compound, case, method, remark, core-level In 3d binding-energy shift (relative to its element's mean in the defect-free film) [eV]
low-density a-InGaZnO4 (ρ = 5.53 g/cm³), "In atom (neighbours O at 2.01, 2.01, 2.03, 2.23 and 2.27 Å; nearest metal In at 3.08 Å), sample 5, generated by quenching, no defect introduced", HSE06 ΔSCF on r2SCAN geometries, not checked against measurements; a learned potential made the glass, -0.11